Formula & Symmetry & Functional & Result \\
\hline
rhodium iridium boride (RhIrB) & Fdd2, No. 43 & r2SCAN & maximum ρλ over the transport axes 15.8 ×10⁻¹⁶ Ω m²; spin polarisation of the current 22 % \\
palladium ruthenium telluride (Pd$_2$RuTe$_2$) & Ibam, No. 72 & r2SCAN & maximum ρλ over the transport axes 30.6 ×10⁻¹⁶ Ω m² \\